α-quartz SiO2 in P3221, Ge on Si's site next to N on O's site, charge 0, spin 1/2, about C1 symmetry, nucleus: O with 2 Si at 1.61 Å, 2.67 Å from the atom with the most spin by PBEsol on HSE06 geometries -> isotropic ¹⁷O hyperfine coupling a -1.02 MHz, axial ¹⁷O hyperfine coupling b (A∥ = a + 2b) -9.34 MHz, quadrupole coupling eQVzz/h of ¹⁷O -4.83 MHz, net spin on the atom (in its Voronoi cell) 0.054 electrons
beta-Si3N4, Mg at the Si position, neutral charge state, spin magnetic moment 2 μB by r²SCAN (remark: the force constants are rough; sensitive to a small gap between the defect's levels) -> stretching force constant between Mg and N (the 2 nearest N) 11.9 eV/Å², stretching force constant between Mg and N (the 3rd nearest N) 10.2 eV/Å², stretching force constant between Mg and N (the 4th nearest N) 9.4 eV/Å²
Ir(111), with a quarter layer of O in fcc hollows (2×2), surface Ir atom (bonded to 9 Ir, and to Cl of the adsorbate; 1.2 Å below the adsorbate-free surface's top heavy atom) beside intact adsorbed Cl2, coverage 0.98 per nm² by r2SCAN ΔSCF on r2SCAN+rVV10 geometries (remark: at best metastable, as a reacted form is lower) -> core-level Ir 4f7/2 binding energy (from the Fermi level, calibrated to one measured line) 60.55 eV, core-level Ir 4f7/2 binding-energy shift (relative to the substrate's own line) -0.26 eV, initial-state part of the Ir 4f7/2 shift (relative to the substrate's own line) -0.31 eV, final-state (screening) part of the Ir 4f7/2 shift (relative to the substrate's own line) 0.05 eV
SiO2 on 4H-SiC(0001) and (000-1) (model 4), C atom (bonded to 1 C at 1.64 Å and 3 Si at 1.92 to 1.94 Å; 2.1 Å from the defect's centre; 1.3 Å into the 4H-SiC from the interface at the Si face (0001) of 4H-SiC) at a C dangling bond (backed by three C, a C on a Si site of the top layer) with added Cl (charge 0; at the interface at the Si face (0001) of 4H-SiC) in a stack by r2SCAN ΔSCF on HSE06 geometries (remark: atoms' shifts narrowly missed their lab check; one small model of the interface) -> core-level C 1s binding-energy shift (relative to the mean line inside the 4H-SiC without the defect) 0.78 eV